Simulation summary

SnNaCl<sub>3</sub> in Cmc2<sub>1</sub> | MGGAC | calculated band gap 3.06 eV
CaNaAt<sub>3</sub> in P6<sub>3</sub>/mmc | DFT-HSE06 | calculated band gap 2.46 eV
NiLu in Pm-3m | HISS | calculated band gap 0.00 eV
SnAlMo<sub>4</sub>C<sub>2</sub> in P-6m2 | DFT-HSE06 | calculated band gap 0.00 eV
Cd8S6TeSe in Pm, on the lattice of Hg8S6TeSe | DFT-HSE06 | calculated band gap 1.83 eV
Au<sub>3</sub>Pt in C2/m, -1.2% biaxial strain in the (001) plane | r2SCAN+SOC | calculated band gap 0.00 eV
InB4As5 in Imm2 | DFT-HSE06 | calculated band gap 0.43 eV
BiInCdMg in Pmmm, -1.6% uniaxial strain along [001] | DFT-r2SCAN | calculated band gap 0.00 eV
Sr<sub>2</sub>TeCl<sub>2</sub> in P-3m1 | DD-RSH-CAM | calculated band gap 4.78 eV
ordered CdCuSi<sub>0.5</sub>Ge<sub>0.5</sub> in P-6m2 | DFT-HSE06 | calculated band gap 0.00 eV
ScTe<sub>2</sub> in C2/m | HSE03 | calculated band gap 0.00 eV
α-AgGaO2 in R-3m, +2% uniaxial strain along [11-20], other dimensions held | DFT-HSE06 | calculated band gap 1.95 eV [measured: unstrained AgGaO2 (α, delafossite, R-3m): band gap 2.38 eV]
ScAgGa in P-6m2 | HISS | calculated band gap 0.00 eV
Nb<sub>2</sub>TaZrN<sub>4</sub> in P4mm | OFR2 | calculated band gap 0.00 eV
InPd<sub>2</sub> in R3m | DFT-r2SCAN | calculated band gap 0.00 eV
Pd in R-3m | DFT-r2SCAN | calculated band gap 0.00 eV [measured: Pd (Fm-3m): band gap 0 eV (a metal, no gap)]